Computed values

According to DFT-HSE06, the point defect Ni(Zr) in t-ZrO2 (remark: less sure for a partly filled d or f shell; the host's gap may be too narrow; this method missed its lab check) has a trap level Et − Ev (3+/1+) of 1.56 eV, a trap depth Ec − Et (3+/1+) of 4.14 eV, a trap level Et − Ev (1+/1-) of 1.63 eV and a trap depth Ec − Et (1+/1-) of 4.08 eV. According to r2SCAN with HSE06 band edges, the point defect Bi(Ge) in tetragonal GeO2 (remark: this method missed its lab check) has a highest thermodynamically stable charge state of 1 e and a minimum stable charge q_min of -1 e. According to DFT-PBEsol, the band of the skeletal bend at CH bonded to two C and Hf (mixed with the bend of CH bonded to two C and Hf; skeletal bend at Hf bonded to 11 C and O; the higher in wavenumber of 2 such; 4 modes per cell) at the reacting site after the step O-H* + HfCp2Me2 → O-Hf(C5H5)2Me* + CH4 on (101) surface of α-cristobalite SiO2 with 4.9 Q³ silanols/nm² (1.6 nm² cell) (remark: not checked against measurements; the product may have lower forms; rough, from few k-points) has a sum of the two in-plane components of the infrared intensity per cell of 1.4 km/mol. At the harmonic transition-state theory on RPBE//rev-vdW-DF2 level, the reaction Ru(dmbd)(CO)3* → Ru(CO)3* + dmbd* on Al-terminated RuAl(100) precovered with 14.9 Al per nm² (1.61 nm² cell, dmbd: 2,3-dimethylbutadiene) (remark: the barrier may be far too high, as the path may not begin at the reactant's lowest pose; the layer is metastable; only an estimate, as no saddle converged; may be too fast, as any rise to the separated fragments isn't counted; further bonds break past the saddle) shows a log10 of the reactive sticking probability at 300 °C of -16.6.